First-principles data

According to HSE, the neutral H$_\text{i}$ defect in Mo5 Ta3 [Im$\bar{3}$m, #229] (32-atom host supercell) has a density of states N(E) averaged over approximately E$_F$ ± 0.4 eV of 0.441 states/eV per atom.
According to r²SCAN, the neutral Y$_\text{i}$ defect in P2 Pd4 Y1 [P4$_2$/mnm, #136] (28-atom host supercell) has a density of states N(E) averaged over approximately E$_F$ ± 0.4 eV of 0.393 states/eV per atom.